Calculated properties

1. Nb4N3 (I4/mmm), O migration by the interstitial mechanism, at rest O takes a site of N and pushes that atom out, at the highest saddle for diffusion within the (001) plane, O next to 6 Nb, host N displaced off the lattice sites: DFT-r2SCAN nearest O–Nb separation 2.20 Å, distance from O to the nearest occupied ideal Nb lattice site 1.98 Å, off-centre distance of O from the nearest N vacancy site 3.4 Å